Computed values

* rhombohedral Al₂PAs (R3m), +1.5% axial strain in the [0001] direction: PBE low-frequency dielectric constant 11.0